First-principles data

HSE06 run on Ga3NiSr [I4mm], (100) surface, 10.7 Å slab (remark: doubtful) finished: density of states within about 0.2 eV of the Fermi energy = 0.442 states/eV per atom
WC run on VTiC [I-42d], (110) surface, 4.8 Å slab (remark: doubtful: the cells may be in different spin or electronic states, so their differences needn't come from the stated change) finished: density of states within about 0.2 eV of the Fermi energy = 1.046 states/eV per atom
HSE12 run on Sn4Au5 [I4/m], (101) surface, 11.3 Å slab (remark: doubtful) finished: density of states within about 0.2 eV of the Fermi energy = 0.242 states/eV per atom
WC run on In3Ag7 [C2/m], (100) surface, 21.9 Å slab finished: density of states within about 0.2 eV of the Fermi energy = 0.308 states/eV per atom
LDA run on HfY4N5 [I4/m], (110) surface, 10.7 Å slab finished: density of states within about 0.2 eV of the Fermi energy = 0.165 states/eV per atom
r²SCAN+SOC run on RuV2Ti [F-43m] finished: density of states within about 0.2 eV of the Fermi energy = 1.143 states/eV per atom, Fermi-surface average of vF = 3.739 10⁵ m/s
r²SCAN run on InSn3 [I4/mmm], (100) surface, 7.0 Å film (remark: doubtful) finished: density of states within about 0.2 eV of the Fermi energy = 0.621 states/eV per atom
PBEsol run on GaNi2Ti [P4/mmm], (110) surface, 4.3 Å slab finished: density of states within about 0.2 eV of the Fermi energy = 0.741 states/eV per atom
mBEEF run on Y3AsS2 [Immm] finished: density of states within about 0.2 eV of the Fermi energy = 0.367 states/eV per atom
PBEsol run on NbHfCS [P-6m2], (11-20) surface, 8.3 Å slab finished: density of states within about 0.2 eV of the Fermi energy = 0.403 states/eV per atom
r²SCAN run on Bi2Sn3PdSr3 [P-62m], (10-10) surface, 14.1 Å slab finished: density of states within about 0.2 eV of the Fermi energy = 0.280 states/eV per atom
rMS-RPBEl run on Cu2LaP2 [P-3m1], (10-11) surface, 12.1 Å slab finished: density of states within about 0.2 eV of the Fermi energy = 0.665 states/eV per atom
r²SCAN run on Ti5MoMn6, (001) film, about 12 Å thick ({110} on the underlying cubic axes), with Hf for the outermost Ti (remark: doubtful) finished: density of states within about 0.2 eV of the Fermi energy = 0.579 states/eV per atom, spin polarization around the Fermi energy = -48.84 %, maximum local spin moment = 2.752 Bohr magnetons
HSE06 run on Al3Cu2NiHfSc2 [Amm2], (010) surface, 12.0 Å slab finished: density of states within about 0.2 eV of the Fermi energy = 0.450 states/eV per atom
HSE12 run on Cr3W, thin film exposing the (110) face, approximately 8 Å thick finished: density of states within about 0.2 eV of the Fermi energy = 0.505 states/eV per atom
r²SCAN+SOC run on Ta2VW3 [P4/mmm] finished: density of states within about 0.2 eV of the Fermi energy = 0.794 states/eV per atom
HSE06 run on CuMoTi2 [Fm-3m], (110) surface, 4.3 Å slab finished: density of states within about 0.2 eV of the Fermi energy = 0.829 states/eV per atom
HSE06 run on Pd4Mn [I4/m], (110) surface, 12.9 Å slab (remark: not the ground state) finished: density of states within about 0.2 eV of the Fermi energy = 0.423 states/eV per atom, spin polarization around the Fermi energy = -50.13 %, maximum local spin moment = 4.489 Bohr magnetons
WC run on RhTa [Pmma], (100) surface, 20.4 Å slab finished: density of states within about 0.2 eV of the Fermi energy = 0.736 states/eV per atom
PBEsol run on ScLa2Ge2, thin film exposing the (100) face, around 8 Å in thickness, indices relative to the ordered structure's axes, outermost La exchanged for Lu finished: density of states within about 0.2 eV of the Fermi energy = 1.064 states/eV per atom
LDA run on Fe4Mn [Fmmm], (001) surface, 9.9 Å slab finished: density of states within about 0.2 eV of the Fermi energy = 1.180 states/eV per atom, spin polarization around the Fermi energy = 17.28 %, maximum local spin moment = 2.400 Bohr magnetons
MS-PBEl run on VTi2Ge6 [C222], (001) surface, 20.0 Å slab finished: density of states within about 0.2 eV of the Fermi energy = 0.529 states/eV per atom
r²SCAN+SOC run on In3PdRu2Sc3 [P-62m], (10-10) surface, 6.6 Å slab finished: density of states within about 0.2 eV of the Fermi energy = 0.734 states/eV per atom
r²SCAN+D4 run on Cu4Au [Immm], (010) surface, 7.1 Å slab finished: density of states within about 0.2 eV of the Fermi energy = 0.297 states/eV per atom
r²SCAN+D3(BJ) run on VTi2HfSe8 [P2/m], 2D sheet, 2-layer stack (remark: doubtful) finished: density of states within about 0.2 eV of the Fermi energy = 0.298 states/eV per atom
HSE06 run on Co3Rh [Pm-3m], (311) surface, 6.5 Å slab finished: density of states within about 0.2 eV of the Fermi energy = 0.309 states/eV per atom, spin polarization around the Fermi energy = -23.80 %, maximum local spin moment = 2.355 Bohr magnetons
PBEsol run on LaAuZn2In [I-4m2], (100) surface, 6.5 Å film (remark: doubtful) finished: density of states within about 0.2 eV of the Fermi energy = 0.780 states/eV per atom
LDA run on TaSiP, thin film exposing the (100) face, around 8 Å in thickness, indices relative to the ordered structure's axes, outermost Ta exchanged for V finished: density of states within about 0.2 eV of the Fermi energy = 0.577 states/eV per atom, maximum local spin moment = 0.000 Bohr magnetons
r²SCAN run on ScHf4Zn5 [P4/mmm] finished: density of states within about 0.2 eV of the Fermi energy = 0.475 states/eV per atom
r²SCAN+SOC run on ZnAuHf4C2 [P-6m2], (11-20) surface, 8.1 Å slab finished: density of states within about 0.2 eV of the Fermi energy = 0.544 states/eV per atom
r²SCAN run on Al5Cu4Rh, thin film exposing the (110) face, roughly 9 Å in thickness, corresponding to a {310} face of the cubic parent finished: density of states within about 0.2 eV of the Fermi energy = 0.321 states/eV per atom
r²SCAN+SOC run on Pd2InGa [P63/mmc], (11-20) surface, 8.3 Å film finished: density of states within about 0.2 eV of the Fermi energy = 0.401 states/eV per atom